Simulation summary

At the r²SCAN+rVV10 level, Tl5AsSe4Br2 [Amm2] shows a number of electrons in occupied 6s states per Tl atom of 1.9, a mean energy of the filled thallium 6s states measured from the valence band edge of -4.44 eV, a number of electrons in occupied 6p states per Tl atom of 1.0, a number of electrons in occupied 4s states per As atom of 1.5, a mean energy of the filled arsenic 4s states measured from the valence band edge of -12.48 eV and a number of electrons in occupied 4p states per As atom of 2.9. At the DFT (r2SCAN) level, PrPm₃Sm₂N₆ [C2/m] shows a number of electrons in occupied 2p states per N atom of 4.1 and a mean energy of the filled nitrogen 2p states measured from the valence band edge of -1.57 eV. According to DFT (r2SCAN), Ag₂CdGeS₄ [Pmn2₁] has a number of electrons in occupied 4d states per Ag atom of 9.8, a mean energy of the filled silver 4d states measured from the valence band edge of -3.03 eV, a number of electrons in occupied 4d states per Cd atom of 10, a mean energy of the filled cadmium 4d states measured from the valence band edge of -8.39 eV, a number of electrons in occupied 4s states per Ge atom of 1.2 and a mean energy of the filled germanium 4s states measured from the valence band edge of -10.61 eV. According to DFT (r2SCAN), La₃Pd₂Ag₉ [Immm] has a number of electrons in occupied 5d states per La atom of 2.2, a centre of gravity of the occupied La 5d states with respect to the Fermi energy of -2.42 eV, a number of electrons in occupied 4f states per La atom of 0.2, a centre of gravity of the occupied La 4f states with respect to the Fermi energy of -2.28 eV, a number of electrons in occupied 4d states per Pd atom of 9.4 and a centre of gravity of the occupied Pd 4d states with respect to the Fermi energy of -2.75 eV. According to DFT (r2SCAN), ThOsH₆ [R-3m] has a number of electrons in occupied 1s states per H atom of 1.1 and a mean energy of the filled hydrogen 1s states measured from the valence band edge of -3.83 eV. According to DFT (r2SCAN), Li7TaO6 [R3] has a number of electrons in occupied 5d states per Ta atom of 2.4, a mean energy of the filled tantalum 5d states measured from the valence band edge of -3.23 eV, a number of electrons in occupied 2p states per O atom of 5.2 and a mean energy of the filled oxygen 2p states measured from the valence band edge of -1.65 eV. At the DFT (r2SCAN) level, Sr₂Cu₄AuAs₃ [P-4m2] shows a number of electrons in occupied 3d states per Cu atom of 9.8, a centre of gravity of the occupied Cu 3d states with respect to the Fermi energy of -3.03 eV, a number of electrons in occupied 5d states per Au atom of 9.8, a centre of gravity of the occupied Au 5d states with respect to the Fermi energy of -4.91 eV, a number of electrons in occupied 4s states per As atom of 1.7 and a centre of gravity of the occupied As 4s states with respect to the Fermi energy of -11.32 eV. According to DFT (r2SCAN), BaGeTeO6 [P-31c] has a number of electrons in occupied 5s states per Te atom of 0.7, a mean energy of the filled tellurium 5s states measured from the valence band edge of -9.01 eV, a number of electrons in occupied 5p states per Te atom of 1.3, a mean energy of the filled tellurium 5p states measured from the valence band edge of -4.64 eV, a number of electrons in occupied 2p states per O atom of 5.1 and a mean energy of the filled oxygen 2p states measured from the valence band edge of -1.86 eV. According to DFT (r2SCAN), Pt7Ag4 [C2/m] has a number of electrons in occupied 5d states per Pt atom of 9.0, a centre of gravity of the occupied Pt 5d states with respect to the Fermi energy of -3.05 eV, a number of electrons in occupied 4d states per Ag atom of 9.8 and a centre of gravity of the occupied Ag 4d states with respect to the Fermi energy of -4.46 eV. According to DFT (r2SCAN), Ca4PtAg3 [Pm] has a number of electrons in occupied 5d states per Pt atom of 9.5, a centre of gravity of the occupied Pt 5d states with respect to the Fermi energy of -2.78 eV, a number of electrons in occupied 4d states per Ag atom of 9.9 and a centre of gravity of the occupied Ag 4d states with respect to the Fermi energy of -5.20 eV. According to DFT (r2SCAN), La₂Ag₃Al₅ [P-4m2] has a number of electrons in occupied 3p states per Al atom of 2.2 and a centre of gravity of the occupied Al 3p states with respect to the Fermi energy of -2.98 eV. At the DFT (r2SCAN) level, Mg₃Sc₂UN₆ [C2/m] shows a number of electrons in occupied 3d states per Sc atom of 1.4, a mean energy of the filled scandium 3d states measured from the valence band edge of -2.34 eV, a number of electrons in occupied 6d states per U atom of 2.1, a mean energy of the filled uranium 6d states measured from the valence band edge of -3.33 eV, a number of electrons in occupied 5f states per U atom of 2.7 and a mean energy of the filled uranium 5f states measured from the valence band edge of -1.49 eV. According to r²SCAN+rVV10, C₁₂H₂₀ [P-1] has a number of electrons in occupied 2p states per C atom of 3.2, a mean energy of the filled carbon 2p states measured from the valence band edge of -4.90 eV, a number of electrons in occupied 1s states per H atom of 0.7 and a mean energy of the filled hydrogen 1s states measured from the valence band edge of -4.96 eV. According to DFT (r2SCAN), La₂Pd₃Cu₂ [Cmcm] has a number of electrons in occupied 3d states per Cu atom of 9.7 and a centre of gravity of the occupied Cu 3d states with respect to the Fermi energy of -2.63 eV. At the DFT (r2SCAN) level, HfPt₆Sn [P4/mmm] shows a number of electrons in occupied 5p states per Sn atom of 2.5 and a centre of gravity of the occupied Sn 5p states with respect to the Fermi energy of -5.37 eV. According to r²SCAN+rVV10, Rb₂LiVTe₄ [Fddd] has a number of electrons in occupied 5p states per Te atom of 4.7 and a mean energy of the filled tellurium 5p states measured from the valence band edge of -1.78 eV. At the DFT (r2SCAN) level, VFeSb [F-43m] shows a number of electrons in occupied 3d states per V atom of 3.9, a centre of gravity of the occupied V 3d states with respect to the Fermi energy of -2.02 eV, a number of electrons in occupied 3d states per Fe atom of 7.0, a centre of gravity of the occupied Fe 3d states with respect to the Fermi energy of -2.30 eV, a number of electrons in occupied 5s states per Sb atom of 1.5 and a centre of gravity of the occupied Sb 5s states with respect to the Fermi energy of -10.51 eV. According to DFT (r2SCAN), LaMnCuGe2 [I-4m2] has a number of electrons in occupied 3d states per Cu atom of 9.7, a centre of gravity of the occupied Cu 3d states with respect to the Fermi energy of -3.37 eV, a number of electrons in occupied 4s states per Ge atom of 1.4, a centre of gravity of the occupied Ge 4s states with respect to the Fermi energy of -9.06 eV, a number of electrons in occupied 4p states per Ge atom of 3.2 and a centre of gravity of the occupied Ge 4p states with respect to the Fermi energy of -3.07 eV. At the DFT (r2SCAN) level, Y2Pt3ZnSn4 [P-4m2] shows a number of electrons in occupied 4d states per Y atom of 2.0, a centre of gravity of the occupied Y 4d states with respect to the Fermi energy of -2.34 eV, a number of electrons in occupied 5d states per Pt atom of 9.1, a centre of gravity of the occupied Pt 5d states with respect to the Fermi energy of -3.69 eV, a number of electrons in occupied 3d states per Zn atom of 10 and a centre of gravity of the occupied Zn 3d states with respect to the Fermi energy of -7.77 eV. At the DFT (r2SCAN) level, PdAu15 [P-6m2] shows a number of electrons in occupied 4d states per Pd atom of 9.5, a centre of gravity of the occupied Pd 4d states with respect to the Fermi energy of -2.04 eV, a number of electrons in occupied 5d states per Au atom of 9.8 and a centre of gravity of the occupied Au 5d states with respect to the Fermi energy of -4.18 eV. According to DFT (r2SCAN), Ti₄PdAl [P4/mmm] has a number of electrons in occupied 3d states per Ti atom of 2.9, a centre of gravity of the occupied Ti 3d states with respect to the Fermi energy of -1.51 eV, a number of electrons in occupied 4d states per Pd atom of 9.2, a centre of gravity of the occupied Pd 4d states with respect to the Fermi energy of -4.04 eV, a number of electrons in occupied 3p states per Al atom of 2.5 and a centre of gravity of the occupied Al 3p states with respect to the Fermi energy of -2.89 eV. At the DFT (r2SCAN) level, Cd₂(SO₄)(OH)₂ [C2/c] shows a number of electrons in occupied 4d states per Cd atom of 9.9, a mean energy of the filled cadmium 4d states measured from the valence band edge of -5.93 eV, a number of electrons in occupied 1s states per H atom of 0.3, a mean energy of the filled hydrogen 1s states measured from the valence band edge of -5.51 eV, a number of electrons in occupied 3p states per S atom of 1.2 and a mean energy of the filled sulfur 3p states measured from the valence band edge of -6.24 eV. At the r²SCAN+U level, Sr₂CoFeO₆ [Cmmm] shows a number of electrons in occupied 3d states per Co atom of 6.8, a centre of gravity of the occupied Co 3d states with respect to the Fermi energy of -5.07 eV, a number of electrons in occupied 3d states per Fe atom of 5.6, a centre of gravity of the occupied Fe 3d states with respect to the Fermi energy of -5.88 eV, a number of electrons in occupied 2p states per O atom of 5.1 and a centre of gravity of the occupied O 2p states with respect to the Fermi energy of -2.53 eV. According to DFT (r2SCAN), Ho₂O₂Se [P-3m1] has a number of electrons in occupied 5d states per Ho atom of 1.4, a mean energy of the filled holmium 5d states measured from the valence band edge of -3.59 eV, a number of electrons in occupied 2p states per O atom of 4.9, a mean energy of the filled oxygen 2p states measured from the valence band edge of -3.55 eV, a number of electrons in occupied 4p states per Se atom of 4.7 and a mean energy of the filled selenium 4p states measured from the valence band edge of -1.93 eV. At the r²SCAN+rVV10 level, Y4InS2 [Cmcm] shows a number of electrons in occupied 4d states per Y atom of 2.1, a centre of gravity of the occupied Y 4d states with respect to the Fermi energy of -2.45 eV, a number of electrons in occupied 5s states per In atom of 1.2, a centre of gravity of the occupied In 5s states with respect to the Fermi energy of -5.58 eV, a number of electrons in occupied 5p states per In atom of 2.6 and a centre of gravity of the occupied In 5p states with respect to the Fermi energy of -1.55 eV. According to r²SCAN+U, MgV2O2(PO4)2 [P1] has a number of electrons in occupied 3d states per V atom of 2.9, a mean energy of the filled vanadium 3d states measured from the valence band edge of -3.71 eV, a number of electrons in occupied 3p states per P atom of 1.0, a mean energy of the filled phosphorus 3p states measured from the valence band edge of -6.52 eV, a number of electrons in occupied 2p states per O atom of 5.0 and a mean energy of the filled oxygen 2p states measured from the valence band edge of -4.17 eV. According to r²SCAN+U, K3UO4 [P2/c] has a number of electrons in occupied 2p states per O atom of 4.8 and a mean energy of the filled oxygen 2p states measured from the valence band edge of -2.58 eV. According to DFT (r2SCAN), SrZn₂In₂ [I4/mmm] has a number of electrons in occupied 3d states per Zn atom of 10, a centre of gravity of the occupied Zn 3d states with respect to the Fermi energy of -7.45 eV, a number of electrons in occupied 5s states per In atom of 1.5, a centre of gravity of the occupied In 5s states with respect to the Fermi energy of -5.71 eV, a number of electrons in occupied 5p states per In atom of 3.1 and a centre of gravity of the occupied In 5p states with respect to the Fermi energy of -2.27 eV. According to DFT (r2SCAN), LaPd₄Cu₂ [I4/mmm] has a number of electrons in occupied 5d states per La atom of 2.1, a centre of gravity of the occupied La 5d states with respect to the Fermi energy of -3.14 eV, a number of electrons in occupied 4f states per La atom of 0.2, a centre of gravity of the occupied La 4f states with respect to the Fermi energy of -2.46 eV, a number of electrons in occupied 4d states per Pd atom of 9.4 and a centre of gravity of the occupied Pd 4d states with respect to the Fermi energy of -2.80 eV. At the DFT (r2SCAN) level, Sc10Ga3Te3 [P-62m] shows a number of electrons in occupied 5s states per Te atom of 1.6, a centre of gravity of the occupied Te 5s states with respect to the Fermi energy of -13.07 eV, a number of electrons in occupied 5p states per Te atom of 4.4 and a centre of gravity of the occupied Te 5p states with respect to the Fermi energy of -4.85 eV. According to r²SCAN+rVV10, BaPd₂BiSb [P2₁/m] has a number of electrons in occupied 5p states per Ba atom of 6.0, a centre of gravity of the occupied Ba 5p states with respect to the Fermi energy of -13.51 eV, a number of electrons in occupied 4d states per Pd atom of 9.4, a centre of gravity of the occupied Pd 4d states with respect to the Fermi energy of -3.04 eV, a number of electrons in occupied 6s states per Bi atom of 1.8 and a centre of gravity of the occupied Bi 6s states with respect to the Fermi energy of -11.02 eV. At the r²SCAN+rVV10 level, C16H14O6Zn [P21] shows a number of electrons in occupied 3d states per Zn atom of 10, a mean energy of the filled zinc 3d states measured from the valence band edge of -4.99 eV, a number of electrons in occupied 1s states per H atom of 0.7, a mean energy of the filled hydrogen 1s states measured from the valence band edge of -6.03 eV, a number of electrons in occupied 2p states per C atom of 2.7 and a mean energy of the filled carbon 2p states measured from the valence band edge of -5.08 eV.